formula, space group, case, method, remark, result
"Ge(100)-(2×1), with one OH and one H on each dimer, and every OH on the same side of the row", -, "etch step (*Ge)2(*GeH)Ge(OH) + HF(g) + HF(g) → (*Ge)2(*GeH)GeF + HF(g) + H2O(g) (HF replacing OH, with a second HF as the proton's relay), at the Ge that starts bonded to O at 1.80, Ge at 2.44, Ge at 2.45 and Ge at 2.52 Å, whose 1.80 Å bond breaks, 1.28 nm² cell", r²SCAN+rVV10, "its k-points omit Γ, so the gap may be too wide", position of the slab's lowest empty electronic level after the step and loss of any gaseous product (vacuum level set to zero) -3.94 eV
NiSi2, Fm-3m, interstitial Rh, RPBE on r²SCAN geometries, not checked against measurements; it pushes an atom of Ni off its site, solution energy of Rh relative to bulk Rh 0.11 eV